orthorhombic CuAgCd (Cmcm) by DFT (r2SCAN) (remark: doubtful: it includes the strain energy of another functional's geometry) → enthalpy of mixing ΔH<sub>mix</sub> from the P63/mmc end members Cu<sub>2</sub>Cd and Ag<sub>2</sub>Cd 33.05 meV/atom